DFT results

compound & space group & system & method & remark & result \\
\hline
Mg2Ti3AlS8 & R-3m & neutral magnesium antisite on the titanium site, 28-atom supercell, elemental reference states & SevenNet-0 (machine-learned potential) & - & formation energy 0.04 eV \\
Ni2SeS3 & - & 2D sheet & optB86b-vdW & - & electron affinity 5.27 eV \\
Cs4H3Br & Pmmm & - & HSE06 hybrid DFT & - & volume 38.6 Å³/atom \\
MgC2O4 & P21/c & neutral copper interstitial, 28-atom simulation cell & HSE06 hybrid DFT & doubtful & calculated widest gap near the Fermi level 2.558 eV \\
Sc3Pt2Al & Immm & (100) surface, 3.5 Å film & vdW-DF3-opt1 & doubtful: it includes the strain energy of another functional's geometry & surface energy 1.52 J/m2 \\
Li2AcBS4 & I-42m & (100) surface, 12.6 Å film & MS0 & - & electron affinity 3.68 eV \\
MnCu3Al4 (110) & P4/mmm & t_film = 10.3 Å & HISS & doubtful: it includes the strain energy of another functional's geometry & surface energy 0.97 J/m2 \\
ZrMoSi (001) & Pnma & t_film = 16.3 Å & r2SCAN meta-GGA & - & work function 4.09 eV \\
SrSn5Te6 & C2/m & tin-site aluminum (site 3 of 3), 1/15 substitution & r2SCAN meta-GGA & - & calculated gap between filled and empty levels 0.000 eV \\
MnCo5Ga4 (110) & P4/mmm & t_film = 4.0 Å & r2SCAN meta-GGA & - & density of states within about 0.2 eV of the Fermi level 0.513 states/eV per atom; spin polarisation near the Fermi level -22.23 %; largest spin moment on one atom 3.951 μB \\
Rb2ScAgF6 & R-3 & Ti substituting for Sc, 1 in 4 & DFT (PBEsol) & - & net spin moment of the cell 0.926 μB; largest spin moment on one atom 0.698 μB \\
BaSrCrO4 (110) & P21/m & t_film = 8.0 Å & DFT (PBEsol) & - & ionization energy 2.10 eV \\
CsTiO6I & P312 & - & DFT (PBEsol) & without LO-TO splitting & highest zone-center phonon frequency 669 cm-1 \\
MoWPt4Si6 & Pm & - & HSE06 hybrid DFT & doubtful: it includes the strain energy of another functional's geometry & formation energy -0.70 eV/atom \\
Ag2CuSbSe4 & I-42m & (100) surface, 14.3 Å film & HSE06 hybrid DFT & - & calculated band gap 0.00 eV \\
TaWSSe3 & Cm & tantalum-site scandium (next to 1 S and 5 Se), 1/4 substitution & rVV10 & - & density of states within about 0.4 eV of the Fermi level 0.299 states/eV per atom \\